DFT results

transition-state theory on optB88-vdW//r²SCAN+rVV10 run on bare TiN(100), reaction Hf(MeCp)2Me2 → C14H19Hf* + H* (by C-H scission, on the surface's metal atoms; Hf(MeCp)2Me2 = dimethylbis(methylcyclopentadienyl)hafnium), 1.78 nm² cell, gas at 10 Pa (remark: r2SCAN+rVV10 missed its lab check on sticking probabilities) finished: kB T² d ln k/dT for the reaction from the adsorbed state at 250 °C = 1.36 eV, base-10 logarithm of the unimolecular rate constant from the adsorbed state in s⁻¹ at 250 °C = -0.8, log10 of the reactive uptake coefficient at 250 °C = -8.2
transition-state theory on r²SCAN+rVV10 run on a-MoO3 with 4.1 OH/nm² (Mo native oxide model), reaction C4H9S* + H2O → BuSH + OH* at a full inhibitor layer of butanethiol (bound by BuSH + OH* → C4H9S* + H2O; 4.1 per nm²), A = 1.46 nm², P = 10 Pa (remark: this method missed its lab check on layers' densities and losses; an upper limit; from a constrained structure, not a true saddle; one patch of a glass that a learned potential made; with estimated vibrations) finished: kB T² d ln k/dT for the reaction from the adsorbed state at 250 °C = 1.53 eV, log10 of the forward prefactor in s⁻¹ at 250 °C, with the adsorbed state as the initial state = 14.5, base-10 logarithm of the unimolecular rate constant from the adsorbed state in s⁻¹ at 250 °C = -0.2, log10 of the reactive uptake coefficient at 250 °C = -10.6
transition-state theory on HSE06-D3(BJ)//r²SCAN+rVV10 run on amorphous SiO2 surface with an OH density of 4.1 nm⁻², reaction C8H11O2Si* + H2O → C8H12O3Si + H* at a full inhibitor layer of trimethoxy(phenyl)silane (bound by SiPh(OMe)3 + H* → SiC8H11O2* + CH4O; 2.1 per nm²), A = 1.45 nm², P = 10 Pa (remark: r2SCAN+rVV10 missed its lab check on layers' densities and losses; a higher saddle may lie on the way; one patch of a glass that a learned potential made; the slab has a lower form) finished: kB T² d ln k/dT for the reaction from the adsorbed state at 250 °C = 1.60 eV, base-10 logarithm of the unimolecular rate constant from the adsorbed state in s⁻¹ at 250 °C = -3.4, log10 of the reverse rate constant in s⁻¹ at 250 °C = 1.9, log10 of the reactive uptake coefficient at 250 °C = -14.8
transition-state theory on optB88-vdW//r²SCAN+rVV10 run on clean copper (111) surface, reaction RuCpEt(CO)2 → Ru(C5H5)Et(CO)* + CO* (RuCpEt(CO)2 = dicarbonyl(cyclopentadienyl)(ethyl)ruthenium) at a full inhibitor layer of butanethiol (bound by BuSH → C4H9S* + ½ H2; 6.1 per nm²), less one molecule per cell,, A = 1.48 nm², P = 10 Pa (remark: not checked against measurements; with estimated vibrations) finished: kB T² d ln k/dT for the reaction from the adsorbed state at 250 °C = 3.03 eV, base-10 logarithm of the unimolecular rate constant from the adsorbed state in s⁻¹ at 250 °C = -17.0, log10 of the reverse rate constant in s⁻¹ at 250 °C = 10.3, log10(r_fwd / s⁻¹) per site at 250 °C, reverse reaction neglected = -24.8
transition-state theory on optB88-vdW//r²SCAN+rVV10 run on clean tungsten (110) surface, reaction [C4H9S]* + Ta(NMe2)5 → NMe2* + [C4H9S]Ta(NMe2)4 (Ta(NMe2)5 = pentakis(dimethylamido)tantalum) at a full inhibitor layer of butanethiol (bound by BuSH → C4H9S* + ½ H2; 6.1 per nm²), A = 1.48 nm², P = 10 Pa (remark: not checked against measurements; a surface atom is drawn up, over an unknown barrier; an inhibitor lifts off the surface, over an unknown barrier; from a constrained structure, not a true saddle; with estimated vibrations) finished: kB T² d ln k/dT for the reaction from the adsorbed state at 250 °C = 10.01 eV, base-10 logarithm of the unimolecular rate constant from the adsorbed state in s⁻¹ at 250 °C = -86.9, log10 of the reactive uptake coefficient at 250 °C = -100.4
transition-state theory on r²SCAN+rVV10 run on Si0.5Ge0.5(100) carrying OH on the Si and H on the Ge of each dimer, alternately on either side of the row, reaction Ge-H* + Ru(tmm)(CO)3 → Ge-Ru(CO)3(tmm·H)* (Ru(tmm)(CO)3 = tricarbonyl(trimethylenemethane)ruthenium) at a full inhibitor layer of (dimethylamino)trimethylsilane (bound by SiMe3(NMe2) + H* → SiC3H9* + C2H7N; 3.3 per nm²), A = 1.22 nm², P = 10 Pa (remark: not checked against measurements; a structure isn't fully relaxed; from a constrained structure, not a true saddle; one random arrangement of the alloy; with estimated vibrations) finished: kB T² d ln k/dT for the reaction from the adsorbed state at 250 °C = 4.61 eV, log10 of the forward prefactor in s⁻¹ at 250 °C, with the adsorbed state as the initial state = 12.8, base-10 logarithm of the unimolecular rate constant from the adsorbed state in s⁻¹ at 250 °C = -31.5, log10 of the reactive uptake coefficient at 250 °C = -45.6
transition-state theory on optB88-vdW//r²SCAN+rVV10 run on clean molybdenum (110) surface, reaction [C12H28NSi]* + Mo(CO)6 → [C12H28NSi]Mo(CO)5* + CO at a full inhibitor layer of (dimethylamino)dimethyl(octyl)silane (bound by SiMe2(nOct)(NMe2) → SiC12H28N* + ½ H2; 2.6 per nm²), A = 1.54 nm², P = 10 Pa (remark: not checked against measurements; from a constrained structure, not a true saddle; its electronic state is in doubt; with estimated vibrations) finished: kB T² d ln k/dT for the reaction from the adsorbed state at 250 °C = 1.53 eV, base-10 logarithm of the unimolecular rate constant from the adsorbed state in s⁻¹ at 250 °C = -5.8, log10 of the reverse rate constant in s⁻¹ at 250 °C = 3.7, log10 of the reactive uptake coefficient at 250 °C = -15.8
transition-state theory on HSE06-D3(BJ)//r²SCAN+rVV10 run on amorphous Al2O3 surface with an OH density of 7.2 nm⁻², reaction [C8H11O2Si]* + Mo(CO)6 → [C8H11O2Si]Mo(CO)5* + CO at a full inhibitor layer of trimethoxy(phenyl)silane (bound by SiPh(OMe)3 + H* → SiC8H11O2* + CH4O; 1.8 per nm²), A = 1.11 nm², P = 10 Pa (remark: not checked against measurements; one patch of a glass that a learned potential made; the slab has a lower form; with estimated vibrations) finished: kB T² d ln k/dT for the reaction from the adsorbed state at 250 °C = 1.38 eV, base-10 logarithm of the unimolecular rate constant from the adsorbed state in s⁻¹ at 250 °C = -0.4, log10 of the reverse rate constant in s⁻¹ at 250 °C = 7.5, log10 of the reactive uptake coefficient at 250 °C = -12.0
transition-state theory on optB88-vdW//r²SCAN+rVV10 run on clean ruthenium (0001) surface, reaction Ir(acac)3 → C15H20IrO6* + H* (by C-H scission; Ir(acac)3 = tris(acetylacetonato)iridium) at a full inhibitor layer of (dimethylamino)trimethylsilane (bound by SiMe3(NMe2) → SiC5H14N* + ½ H2; 1.9 per nm²), less one molecule per cell,, A = 1.57 nm², P = 10 Pa (remark: not checked against measurements; with estimated vibrations) finished: kB T² d ln k/dT for the reaction from the adsorbed state at 250 °C = 0.07 eV, base-10 logarithm of the unimolecular rate constant from the adsorbed state in s⁻¹ at 250 °C = 12.4, log10 of the reverse rate constant in s⁻¹ at 250 °C = 8.7, log10 of the reactive uptake coefficient at 250 °C = 0.0
transition-state theory on rev-vdW-DF2//r²SCAN+rVV10 run on clean cobalt (0001) surface, reaction CoCp(CO)2 → Co(C5H5)(CO)* + CO* (CoCp(CO)2 = dicarbonyl(cyclopentadienyl)cobalt) at a full inhibitor layer of aniline (bound by aniline → C6H6N* + ½ H2; 2.0 per nm²), A = 1.47 nm², P = 10 Pa (remark: not checked against measurements; from a constrained structure, not a true saddle; the inhibitors move aside, over an unknown barrier; the top may be a constrained point on the way into the layer; with estimated vibrations) finished: kB T² d ln k/dT for the reaction from the adsorbed state at 250 °C = 0.43 eV, base-10 logarithm of the unimolecular rate constant from the adsorbed state in s⁻¹ at 250 °C = 7.9, log10 of the reverse rate constant in s⁻¹ at 250 °C = -8.6, log10 of the reactive uptake coefficient at 250 °C = -3.5
transition-state theory on rev-vdW-DF2//r²SCAN+rVV10 run on amorphous HfO2 surface with an OH density of 6.7 nm⁻², reaction [C6H5O3P]H* + Hf(NMe2)4 → [C6H5O3P]Hf(NMe2)3* + HNMe2 (Hf(NMe2)4 = tetrakis(dimethylamido)hafnium) at a full inhibitor layer of phenylphosphonic acid (bound by PhPO3H2 + OH* → PC6H5O3* + H* + H2O; 3.3 per nm²), A = 1.19 nm², P = 10 Pa (remark: not checked against measurements; from a constrained structure, not a true saddle; one patch of a glass that a learned potential made; the top may be a constrained point on the way into the layer; with estimated vibrations) finished: kB T² d ln k/dT for the reaction from the adsorbed state at 250 °C = 1.20 eV, base-10 logarithm of the unimolecular rate constant from the adsorbed state in s⁻¹ at 250 °C = -1.8, log10 of the reverse rate constant in s⁻¹ at 250 °C = 9.3, log10 of the reactive uptake coefficient at 250 °C = -13.9
transition-state theory on r²SCAN+rVV10 run on clean rhodium (111) surface, reaction [C4H9S]* + HfCl4 → Cl* + [C4H9S]HfCl3 at a full inhibitor layer of butanethiol (bound by BuSH → C4H9S* + ½ H2; 7.0 per nm²), A = 0.99 nm², P = 10 Pa (remark: not checked against measurements; an inhibitor lifts off the surface, over an unknown barrier; from a constrained structure, not a true saddle; r2SCAN+rVV10's magnetism here may be an artefact; with estimated vibrations) finished: kB T² d ln k/dT for the reaction from the adsorbed state at 250 °C = 3.68 eV, log10 of the forward prefactor in s⁻¹ at 250 °C, with the adsorbed state as the initial state = 12.1, base-10 logarithm of the unimolecular rate constant from the adsorbed state in s⁻¹ at 250 °C = -23.3, log10 of the reactive uptake coefficient at 250 °C = -37.9